Computed values

Within ωB97X-D3(BJ), gaseous Ti(OMe)2⁻ (doublet, anion of: dimethoxotitanium) is found to have a Hirshfeld charge of the titanium atom of -0.19 e, a charge on each OCH3 ligand (Hirshfeld) of -0.40 e, an unpaired spin population on titanium from Hirshfeld analysis of 1.04 and a Hirshfeld spin population on each methoxy ligand of -0.02.
Within ωB97X-D3(BJ), gaseous Ti(NH2)2(NMe2)2 (name: diamidobis(dimethylamido)titanium) is found to have a Hirshfeld charge of the titanium atom of 0.53 e, a net Hirshfeld charge per NH₂ group of -0.16 e, a Hirshfeld charge of the most electron-rich dimethylamido ligand of -0.10 e and a highest Hirshfeld charge on an NMe2 ligand of -0.09 e.
Within ωB97X-D3(BJ), gaseous TiF2(NH3) (name: amminedifluorotitanium) is found to have a Hirshfeld charge of the titanium atom of 0.38 e, a q_Hirshfeld per F atom of -0.34 e, a sum of Hirshfeld atomic charges over the NH3 ligand of 0.30 e, an unpaired spin population on titanium from Hirshfeld analysis of 1.92, an unpaired spin population on each fluorine from Hirshfeld analysis of 0.01 and a Hirshfeld ρ_spin(NH3) of 0.07.
Within ωB97X-D3(BJ), gaseous TiCl2Br⁺ (singlet, cation of: bromodichlorotitanium) is found to have a Hirshfeld charge of the titanium atom of 0.76 e, a q_Hirshfeld per Cl atom of 0.06 e and a Hirshfeld charge of the bromine atom of 0.13 e.
Within ωB97X-D3(BJ), gaseous Ti(OEt)⁻ (triplet, anion of: ethoxotitanium) is found to have a Hirshfeld charge of the titanium atom of -0.56 e, a partial charge of the coordinated ethoxy group in the Hirshfeld scheme of -0.44 e, an unpaired spin population on titanium from Hirshfeld analysis of 1.97 and a spin population on the ethoxido ligand from Hirshfeld analysis of 0.03.
Within ωB97X-D3(BJ), gaseous Ti(NMe2)3⁻ (triplet, anion of: tris(dimethylamido)titanium) (remark: a ground state's spin is unsure) is found to have a Hirshfeld charge of the titanium atom of 0.18 e, a Hirshfeld charge of the most electron-rich dimethylamido ligand of -0.42 e, a highest Hirshfeld charge on an NMe2 ligand of -0.38 e, an unpaired spin population on titanium from Hirshfeld analysis of 1.78, a minimum Hirshfeld spin population on a single dimethylamido ligand of 0.06 and a highest Hirshfeld spin population ρ_spin on a single NMe₂ ligand of 0.11.
gaseous TiCl3(NEtMe)⁺ (doublet, cation of: trichloro(ethylmethylamido)titanium) was studied in ωB97X-D3(BJ) (remark: the ion is at best metastable), where its Hirshfeld charge of the titanium atom equals 0.52 e, its q_Hirshfeld per Cl atom equals -0.03 e, its Hirshfeld group charge of the methylethylamido (NMeEt) ligand equals 0.55 e, its unpaired spin population on titanium from Hirshfeld analysis equals 0.02, its unpaired spin population on each chlorine from Hirshfeld analysis equals 0.03 and its spin population on the NMeEt fragment from Hirshfeld analysis equals 0.93.
gaseous Ti(iPr)(OMe)3⁺ (doublet, cation of: isopropyltrimethoxotitanium) was studied in ωB97X-D3(BJ), where its Hirshfeld charge of the titanium atom equals 0.69 e, its sum of Hirshfeld atomic charges over the isopropyl group equals 0.44 e, its charge on each OCH3 ligand (Hirshfeld) equals -0.05 e, its unpaired spin population on titanium from Hirshfeld analysis equals 0.22, its Hirshfeld spin population on the isopropyl ligand equals 0.79 and its Hirshfeld spin population on each methoxy ligand equals 0.
Within ωB97X-D3(BJ), gaseous Ti(SH)3⁺ (singlet, cation of: tris(sulfanyl)titanium) is found to have a Hirshfeld charge of the titanium atom of 0.63 e and a Hirshfeld fragment charge per hydrosulfido ligand of 0.12 e.
Within ωB97X-D3(BJ), gaseous Ti(NMe2)(OH)2⁺ (singlet, cation of: (dimethylamido)dihydroxotitanium) is found to have a Hirshfeld charge of the titanium atom of 0.93 e, a Hirshfeld (stockholder) charge on the dimethylamido moiety of 0.23 e and a Hirshfeld partial charge of each hydroxide ligand of -0.08 e.
gaseous TiOI2⁺ (doublet, rearranged, cation of: diiodooxotitanium) was studied in ωB97X-D3(BJ), where its Hirshfeld charge of the titanium atom equals 0.80 e, its Hirshfeld charge of the oxygen atom equals -0.26 e, its q_Hirshfeld per I atom equals 0.23 e, its unpaired spin population on titanium from Hirshfeld analysis equals 0.03, its unpaired spin population on oxygen from Hirshfeld analysis equals 0.00 and its unpaired spin population on each iodine from Hirshfeld analysis equals 0.49.
gaseous TiMe4 (name: tetramethyltitanium) was studied in ωB97X-D3(BJ), where its Hirshfeld charge of the titanium atom equals 0.56 e and its Hirshfeld partial charge on each Me ligand equals -0.14 e.
Within ωB97X-D3(BJ), gaseous Ti(NH2)4⁺ (doublet, cation of: tetraamidotitanium) is found to have a Hirshfeld charge of the titanium atom of 0.68 e, a Hirshfeld charge of the most electron-rich amido ligand of -0.01 e, a most positive Hirshfeld partial charge on a single amido (NH₂) ligand of 0.32 e, an unpaired spin population on titanium from Hirshfeld analysis of -0.05, a lowest Hirshfeld spin population of any NH2 ligand of 0.02 and a maximum Hirshfeld spin population on a single amido ligand of 0.87.
gaseous TiCl2(NH2)⁻ (triplet, anion of: amidodichlorotitanium) was studied in ωB97X-D3(BJ), where its Hirshfeld charge of the titanium atom equals 0.15 e, its q_Hirshfeld per Cl atom equals -0.41 e, its sum of Hirshfeld atomic charges in the amido ligand equals -0.33 e, its unpaired spin population on titanium from Hirshfeld analysis equals 1.88, its unpaired spin population on each chlorine from Hirshfeld analysis equals 0.03 and its Hirshfeld spin population of the amido group equals 0.06.
Within ωB97X-D3(BJ), gaseous TiCl4(SMe2)⁻ (doublet, anion of: tetrachloro(dimethyl sulfide)titanium) is found to have a Hirshfeld charge of the titanium atom of 0.21 e, a lowest Cl Hirshfeld atomic charge of -0.35 e, a max. Hirshfeld charge on one Cl atom of -0.30 e, a Hirshfeld charge on the dimethyl sulfide ligand of 0.06 e, an unpaired spin population on titanium from Hirshfeld analysis of 0.90 and a lowest Hirshfeld spin population (Nα − Nβ) on one Cl atom of 0.01.
Within ωB97X-D3(BJ), gaseous TiCl3(NCO)⁻ (doublet, anion of: trichloro(isocyanato)titanium) is found to have a Hirshfeld charge of the titanium atom of 0.36 e, a q_Hirshfeld per Cl atom of -0.31 e, a Hirshfeld charge on the isocyanato ligand of -0.43 e, an unpaired spin population on titanium from Hirshfeld analysis of 0.88, an unpaired spin population on each chlorine from Hirshfeld analysis of 0.03 and a Hirshfeld spin population on the isocyanato ligand of 0.04.
gaseous TiMe3⁻ (triplet, anion of: trimethyltitanium) was studied in ωB97X-D3(BJ) (remark: a ground state's spin is unsure), where its Hirshfeld charge of the titanium atom equals 0.22 e, its Hirshfeld partial charge on each Me ligand equals -0.41 e, its unpaired spin population on titanium from Hirshfeld analysis equals 1.85 and its sum of Hirshfeld atomic spin populations within each CH3 ligand equals 0.06.
Within ωB97X-D3(BJ), gaseous Ti(NEt2)2⁻ (doublet, anion of: bis(diethylamido)titanium) is found to have a Hirshfeld charge of the titanium atom of -0.09 e, a Hirshfeld charge on each diethylamido ligand of -0.46 e, an unpaired spin population on titanium from Hirshfeld analysis of 1.11 and a Hirshfeld spin population on each diethylamido ligand of -0.06.
gaseous TiCl(NH2)3⁺ (doublet, cation of: triamidochlorotitanium) was studied in ωB97X-D3(BJ), where its Hirshfeld charge of the titanium atom equals 0.64 e, its Hirshfeld charge of the chlorine atom equals -0.08 e, its Hirshfeld charge of the most electron-rich amido ligand equals 0.04 e, its most positive Hirshfeld partial charge on a single amido (NH₂) ligand equals 0.34 e, its unpaired spin population on titanium from Hirshfeld analysis equals -0.07 and its unpaired spin population on chlorine from Hirshfeld analysis equals 0.01.
gaseous Ti(SiCl3)Cl3⁺ (doublet, rearranged, cation of: trichloro(trichlorosilyl)titanium) was studied in ωB97X-D3(BJ), where its Hirshfeld charge of the titanium atom equals 0.44 e and its unpaired spin population on titanium from Hirshfeld analysis equals 0.95.
gaseous Ti(OiPr)3⁻ (singlet, anion of: triisopropoxotitanium) was studied in ωB97X-D3(BJ), where its Hirshfeld charge of the titanium atom equals 0.14 e, its least positive Hirshfeld charge on one isopropoxo ligand equals -0.38 e and its most positive Hirshfeld charge on one isopropoxo ligand equals -0.37 e.
Within ωB97X-D3(BJ), gaseous TiCp2⁺ (doublet, cation of: bis(cyclopentadienyl)titanium) is found to have a Hirshfeld charge of the titanium atom of 0.51 e, a Hirshfeld group charge q(Cp) per ligand of 0.24 e, an unpaired spin population on titanium from Hirshfeld analysis of 0.91 and a Hirshfeld spin population on each cyclopentadienyl ligand of 0.04.
Within ωB97X-D3(BJ), gaseous TiCl(NH3) (name: amminechlorotitanium) (remark: a ground state's spin is unsure) is found to have a Hirshfeld charge of the titanium atom of 0.10 e, a Hirshfeld charge of the chlorine atom of -0.36 e, a sum of Hirshfeld atomic charges over the NH3 ligand of 0.26 e, an unpaired spin population on titanium from Hirshfeld analysis of 2.84, an unpaired spin population on chlorine from Hirshfeld analysis of 0.05 and a Hirshfeld ρ_spin(NH3) of 0.11.